amorphous InGaZnO4 (cooled at 270 K/ps), O atom (bonded to 1 In and 3 Zn at 1.97 to 2.11 Å), defect-free, quenched sample 6 / r2SCAN with semicore states (remark: such values missed their lab check; a learned potential made the glass) / nuclear quadrupole coupling constant C_Q of ¹⁷O 1.57 MHz